{"compound": "bromine-doped 2H-MoTe₂ (P63/mmc) at a doping level of 5.4×10²⁰ atoms/cm³ (2.08% Te-site substitution)", "system": "bulk vdW solid, neutral dopant array, undoped-host lattice parameters from r2SCAN+rVV10, site point group m, SOC off", "method": "LAK on r2SCAN+rVV10 geometries", "remark": "not checked against measurements; another form is close in energy, and other methods may prefer it", "doping-induced energy shift of the lowest sublevel of the split minority-spin conduction band minimum [eV]": -0.021, "minority-spin spectral weight of the lowest CBM sublevel [%]": 61, "doping-induced shift of the second-lowest level of the split conduction band edge (minority spin) [eV]": 0.031, "spectral weight of the next-to-lowest minority-spin level formed by the splitting of the bottom of the conduction band [%]": 33}
{"compound": "InSb:Ge (F-43m, N_Ge = 4.5×10²⁰ cm⁻³, 3.12% of In sites)", "system": "regular array of uncharged dopant atoms, r2SCAN+rVV10-optimized cell of the undoped host, spin-orbit effects omitted", "method": "DFT-r2SCAN", "remark": "not checked against measurements; the doped cell's gap is inverted", "energy of the lowest split conduction-band-edge level in the doped crystal relative to the undoped edge [eV]": -0.228, "Bloch spectral weight of the lowest-lying level of the split CB edge [%]": 78, "change in energy on doping of the second-lowest level arising from the conduction band edge splitting [eV]": 0.391, "Bloch spectral weight of the next-to-lowest level of the split CB edge [%]": 18}
{"compound": "MgZnO2 (Pmc21) with Ta on 6.25% of the Zn sites (1.3×10²¹ cm⁻³)", "system": "ordered alloy, periodic array of neutral dopants, at the undoped r2SCAN lattice, site symmetry m, no spin-orbit coupling", "method": "TASK on r2SCAN geometries", "remark": "not checked against measurements; another form is close in energy, and other methods may prefer it; dopant states pin the Fermi level, so the carrier count is an estimate", "energy of the lowest split conduction-band-edge level in the doped crystal relative to the undoped edge [eV]": -1.264, "Bloch spectral weight of the lowest-lying level of the split CB edge [%]": 33, "change in energy on doping of the second-lowest level arising from the conduction band edge splitting [eV]": 0.467, "Bloch spectral weight of the next-to-lowest level of the split CB edge [%]": 58}
{"compound": "GaAlAs₂ (space group P-4m2) in which Be replaces 6.25% of the Ga atoms (6.8×10²⁰ cm⁻³)", "system": "non-SOC calculation, ordered alloy host at its undoped r2SCAN lattice constants, periodic neutral impurity array", "method": "DFT-r2SCAN", "remark": "not checked against measurements", "energy of the lowest split conduction-band-edge level in the doped crystal relative to the undoped edge [eV]": 0.036, "Bloch spectral weight of the lowest-lying level of the split CB edge [%]": 50, "change in energy on doping of the second-lowest level arising from the conduction band edge splitting [eV]": 0.077, "Bloch spectral weight of the next-to-lowest level of the split CB edge [%]": 27, "dopant-induced energy shift of the third-lowest level arising from conduction-band-edge splitting [eV]": 0.202, "spectral weight of the third-lowest component of the split conduction band edge [%]": 18}
{"compound": "ruthenium-doped 2H-MoTe₂ (P63/mmc) at a doping level of 5.4×10²⁰ atoms/cm³ (4.17% Mo-site substitution)", "system": "bulk layered, fixed cell of the undoped crystal (r2SCAN+rVV10), periodic neutral dopants, C2v site, SOC excluded", "method": "TASK on r2SCAN+rVV10 geometries", "remark": "not checked against measurements; another form is close in energy, and other methods may prefer it", "energy of the lowest split conduction-band-edge level in the doped crystal relative to the undoped edge [eV]": -0.047, "Bloch spectral weight of the lowest-lying level of the split CB edge [%]": 39, "change in energy on doping of the second-lowest level arising from the conduction band edge splitting [eV]": 0.010, "Bloch spectral weight of the next-to-lowest level of the split CB edge [%]": 15, "dopant-induced energy shift of the third-lowest level arising from conduction-band-edge splitting [eV]": 0.078, "spectral weight of the third-lowest component of the split conduction band edge [%]": 11}
{"compound": "SiGe:Se (F-43m, N_Se = 3.7×10²⁰ cm⁻³, 1.56% of Ge sites)", "system": "non-SOC calculation, ordered alloy host at its undoped r2SCAN lattice constants, periodic neutral impurity array", "method": "LAK on r2SCAN geometries", "remark": "not checked against measurements; its carriers are neither clearly free nor bound; the conduction band edge is ill-defined", "energy of the lowest split conduction-band-edge level in the doped crystal relative to the undoped edge [eV]": -0.238, "Bloch spectral weight of the lowest-lying level of the split CB edge [%]": 38, "change in energy on doping of the second-lowest level arising from the conduction band edge splitting [eV]": 0.022, "Bloch spectral weight of the next-to-lowest level of the split CB edge [%]": 32, "dopant-induced energy shift of the third-lowest level arising from conduction-band-edge splitting [eV]": 0.168, "spectral weight of the third-lowest component of the split conduction band edge [%]": 29}
{"compound": "4H-SiC (P63mc) doped with 7.6×10²⁰ cm⁻³ Se (1.56% of the Si sublattice)", "system": "periodic neutral impurity centers of 3m symmetry, pseudo-cubic site with a first shell of 4 C, pristine r2SCAN lattice vectors, non-SOC calculation", "method": "DFT-r2SCAN", "remark": "not checked against measurements; another form is close in energy, and other methods may prefer it", "energy of the lowest split conduction-band-edge level in the doped crystal relative to the undoped edge [eV]": -0.117, "Bloch spectral weight of the lowest-lying level of the split CB edge [%]": 77, "change in energy on doping of the second-lowest level arising from the conduction band edge splitting [eV]": 0.096, "Bloch spectral weight of the next-to-lowest level of the split CB edge [%]": 13}